DFT results

r2SCAN+rVV10 run on bilayer PtSe2 in antiparallel alignment as it slides from the AbC AcB to the AbC BaC configuration, compressive normal stress of 1 GPa across the layers, letters run bottom to top, capital letters denote anions (remark: not checked against measurements) finished: energy of a shear domain wall (Frenkel-Kontorova model) = 1.055 eV/nm, energy of a tensile domain wall (Frenkel-Kontorova model) = 1.758 eV/nm, width of a tensile domain wall (Frenkel-Kontorova model) = 4.39 nm
LAK ΔSCF on r2SCAN geometries run on amorphous oxide with a metal composition of In:Ga:Zn = 4:2:3, Zn atom (with a share of the trapped electrons; neighbours O at 1.94, 2.11 and 2.11 Å; nearest metal Ga at 2.46 Å; 4.82 Å from the defect) at interstitial H (charge -1; as a hydroxyl; nearest metals In at 2.3 Å, In at 2.5 Å, Zn at 2.5 Å, In at 2.6 Å and In at 2.8 Å) (remark: not checked against measurements; a learned potential made the glass; metals trap two of the electrons, and in HSE06 such forms are almost never as stable as charge +1; without the cell's charged background, about 0.2 eV higher per unit of positive charge) finished: core-level Zn 2p binding-energy shift (relative to its element's mean in the defect-free film) = 0.32 eV
LDA on r2SCAN+rVV10 geometries run on substrate-free Hf0.5Zr0.5O2 film with a thickness of 6 cation layers, cut parallel to the (100) plane of the polar Pca21 crystal, polar axis c, Hf and Zr in alternate planes, 1×2 cell, bare, doped with 2 Y for Hf and 1 O vacancy per 51 Å² cell, dopants in the outermost cation layer at the face with the lower vacuum level before doping (remark: not checked against measurements; the doped film is only metastable) finished: solution energy (taking up bixbyite Y2O3 and giving off monoclinic HfO2) = -0.083 eV per Y, change on doping in the vacuum-level step (face with the higher vacuum level before doping minus face with the lower vacuum level before doping) = 1.16 eV
r2SCAN+rVV10 run on OSG (SiCOH) with a Si-CH2-Si to Si-O-Si ratio of 1:3 (Si32C16O48H32 cell), one Ne atom, at the saddle point of the hop through one cell's limiting aperture, a ring window of 7 Si and 7 O atoms, centered 2.46 Å from the closest atom of the undeformed glass, nearest contact Ne–O 2.57 Å (remark: the glass is a bond-switching model) finished: Bader charge of Ne = -0.02 e, largest displacement of an atom of the glass = 0.13 Å, strain energy of the glass = 0.04 eV
r2SCAN run on interstitial H in a non-crystalline In-Ga-Zn mixed oxide (In:Ga:Zn = 1:1:4 by moles of metal), charge state +1, H forms a hydroxyl on an O with two Zn neighbours (2.04, 2.05 Å) and one In (2.14 Å), nearest other O 1.81 Å from H (remark: a learned potential made the glass; this method's wavenumbers just missed their lab check) finished: harmonic O-H stretch wavenumber = 3227 cm-1, O-H bond length = 0.991 Å, Bader charge of H = 0.62 e
r2SCAN-D4//ωB97X-D3(BJ) run on the gas-phase dissociative ionization e⁻ + TaCl5(OH2) → TaCl4(OH2) + Cl⁺ + 2 e⁻ (remark: not checked against measurements) finished: thermochemical threshold energy at 0 K = 16.89 eV
r2SCAN+rVV10 run on monoclinic P21/c Hf0.5Zr0.5O2 with 6.25% cation-site Ga doping and 1.56% of O sites vacant for charge compensation, Hf15Zr15Ga2O63 SQS supercell, one configuration, matched to the polar phase's (001) plane at +2% biaxial strain, own lowest-energy orientation finished: volume per cation site = 34.66 Å³, mean in-plane stress (positive if tensile) = 0.4 GPa
transition-state theory on rev-vdW-DF2//r2SCAN+rVV10 run on OH-terminated amorphous SiO2 (4.1 OH nm⁻²), benzoic acid adsorbed, lateral cell area: 1.45 nm² (remark: not checked against measurements; one patch of a glass that a learned potential made; the slab has a lower form) finished: Arrhenius activation energy of molecular desorption (250 °C) = 1.26 eV, log10 of the rate constant of molecular desorption in s⁻¹ (150 °C) = 4.2, log10 of the rate constant of molecular desorption in s⁻¹ (250 °C) = 7.1, log10 of the rate constant of molecular desorption in s⁻¹ (350 °C) = 9.0, log10 of the rate constant of molecular desorption in s⁻¹ (450 °C) = 10.4
r2SCAN with half a core hole run on Ga2O3 (amorphous), O atom (neighbours Ga at 1.88 Å (which has 5 O), Ga at 1.92 Å (5 O), Ga at 1.96 Å (5 O)), melt-quench model no. 4, without defects, 1 eV smearing, energy calibration from the experimental ZnO peak position (remark: such values missed their lab check; a learned potential made the glass) finished: onset of the O K-edge absorption (where the cross-section reaches 0.25 Mb) = 532.50 eV, centroid of the O K-edge absorption (over 528 to 548 eV) = 539.36 eV, peak energy of the O K-edge absorption (1st of 3 peaks) = 534.3 eV, peak energy of the O K-edge absorption (2nd of 3 peaks) = 536.7 eV, peak energy of the O K-edge absorption (3rd of 3 peaks) = 540.7 eV
PBEsol run on beta-Ta2H [C222], relaxed using the r2SCAN functional, a the shortest axis and c the longest finished: ballistic conductance per area (across the (111) plane) = 0.863 ×10¹⁵ S/m²
LC-ωPBE-D3(BJ)/SMD//B3LYP-D4 run on aqueous oxidation of the Si-Si bond of Si(OSiH3)3-SiH3 (a cluster model of silicon under its native oxide) by HO2⁻, 3 additional explicit water molecules, 1 M etchant, stepwise oxidation (remark: this method missed its lab check; rough, as its top isn't a saddle) finished: Gibbs energy barrier at 25 °C (largest rise from the reactants or any minimum reached first) = 54.1 kJ/mol, log10 of the Eyring rate per bond in s⁻¹ (25 °C, 1 mol/L of etchant) = 3.3
RPBE + defect scattering theory run on NiAl [Pm-3m], P on Ni's site (remark: not checked against measurements) finished: residual resistivity in the dilute limit = 8.37 μΩ cm per at.%